Calculated properties

Task: estimate the DFT (r2SCAN) result for the (001) surface of Y2Al [Pnma] (ending in Y over Al).
Answer: workfunction 2.83 eV

Q: What does DFT (r2SCAN) give for a (1 1 1) slab of cubic SnTi₃ [Pm3̄m, No. 221] (SnTi3 termination above SnTi3)?
A: The workfunction is 4.23 eV.

Task: estimate the DFT (r2SCAN) result for the (101) surface of Ba2Si [Pnma] (ending in Ba over BaSi).
Answer: workfunction 1.98 eV

Q: What does DFT (r2SCAN) give for the (010) surface of VRh [Cmmm] (ending in Rh over 2 V)?
A: The workfunction is 4.44 eV.

Q: What does DFT (r2SCAN) give for the (110) surface of AlIrO4 [Cmmm] (ending in half a plane of O over O and Ir)?
A: The workfunction is 6.94 eV.

Q: What does DFT (r2SCAN) give for a (3 1 1) slab of cubic CdNi₄Pr [F4̄3m, No. 216] (Cd termination above 3 Ni)?
A: The workfunction is 3.71 eV.

Q: What does DFT (r2SCAN) give for the (11-20) surface of Ti6SiAs2 [P-62m] (ending in Ti over 2 Ti)?
A: The workfunction is 3.78 eV.

Q: What does DFT (r2SCAN) give for a (0 1 1̄) slab of triclinic Pd₂BiO₄ [P1̄, No. 2] (O termination above O and 3 Pd)?
A: The workfunction is 6.08 eV.

Task: estimate the DFT (r2SCAN) result for a (0 0 1) slab of tetragonal Cr₃Ba₂As₂O₂ [I4/mmm, No. 139] (As termination above 2 Cr).
Answer: workfunction 5.17 eV

Q: What does DFT (r2SCAN) give for a (1 1 0) slab of cubic MoTi₇N₈ [Fm3̄m, No. 225] (Ti₄N₄ termination above Ti₃MoN₄)?
A: The workfunction is 3.17 eV.

Task: estimate the DFT (r2SCAN) result for a (1 1 0) slab of cubic AlCu₇ [Fm3̄m, No. 225] (Cu₃Al termination above 4 Cu).
Answer: workfunction 4.25 eV

Task: estimate the DFT (r2SCAN) result for a (1 0 1̄) slab of monoclinic Pd₄TiHf₂As₄ [Pm, No. 6] (Pd termination above Pd, As, Pd and Ti).
Answer: workfunction 4.25 eV